Computed values

crystal & space group & theory & incompressibility [GPa] \\
\hline
Zr3Pd2Ni2Bi2As2 & Pm & PET-OMat-S (machine-learned potential) & 102 \\